Computed values

Task: estimate the r2SCAN+rVV10 result for B₇F₂N₅O₂ [P2₁, #4].
Answer: bulk modulus B_0 52 GPa

Task: estimate the r2SCAN+rVV10 result for the (100) facet of Ca₃Se₁₆Sn₇Sr₆ [Pm3̄n, #223].
Answer: γ_surf 0.4 J/m^2

Task: estimate the r2SCAN+rVV10 result for CdTe [P6₄22, #181].
Answer: E_form -0.4 eV atom⁻¹
In the lab, CdTe (sphalerite, F-43m) shows a formation enthalpy of -24.3 kcal/mol.

Task: estimate the r2SCAN result for CdF₂S₂Sr₂ [P4₂/nmc, #137].
Answer: bulk modulus B_0 61 GPa

Q: What does r2SCAN give for Cs2AgScCl6 [Fm-3m]?
A: The ε_∞ (r2SCAN) is 3.30.

Q: What does r2SCAN give for alpha-ThSi2-type LaSi₂ [I4₁/amd, #141]?
A: The theoretical density is 4.94 g/cm3, the decomposition energy ΔE_d (compound minus competing phases) is -13 meV per atom, the atomization energy per atom is 5.13 eV atom⁻¹ and the DOS(E_F) is 0.45 per eV per atom.
Experiment gives it a density of 5 g/cm³ (tetragonal, ThSi2 type).

Task: estimate the r2SCAN result for BeTa2Sb2O9 [C2/c].
Answer: mean atomic volume 13 Å^3/atom

Task: estimate the r2SCAN result for Cu₃LuNiSn₄Yb₃ [Pmc2₁, #26] (remark: the magnetic order is undecided).
Answer: magnetic moment per atom 0.0 μ_B/atom

Q: What does r2SCAN give for CsCuHfS3 [P21/m]?
A: The magnetic moment per atom is 0.0 μ_B/atom.

Q: What does r2SCAN give for the (100) facet of Cu3Au-type GeMn₃?
A: The γ_surf is 1.5 J/m^2.

Q: What does learned potential, on a structure that it relaxed and DFT didn't give for the (111) facet of CoIr₂Ta [P4/mmm, #123]?
A: The ΔE_H* (MLFF energy and relaxation, not DFT-relaxed) is -0.73 eV.

Q: What does r2SCAN give for the (210) facet of AlCrMn₂ [Fm3̄m, #225]?
A: The electron work function is 4.1 eV.

Task: estimate the r2SCAN+U result for ordered W₀.₅Mo₀.₅O₃ [P2₁/m, #11].
Answer: E_form -2.0 eV atom⁻¹

Q: What does r2SCAN give for Ni₈Pd [I4/mmm, #139]?
A: The bulk modulus B_0 is 214 GPa.

Q: What does r2SCAN give for AgSr₄Te₅ [I4/m, #87]?
A: The mean atomic volume is 36 Å^3/atom.

Q: What does r2SCAN give for a neutral O vacancy in YCu3Ti4O12 [Im-3] (O-rich)?
A: The formation energy is 4.1 eV.